Computed values

Crystal & Space group & Case & Method & Emission width at 300 K (hole capture at charge 0) [eV] \\
\hline
ScCuSrSe$_3$ & No. 11 & $\mathrm{Zr_{Sc}}$ & r2SCAN with HSE06 band edges & 0.29 \\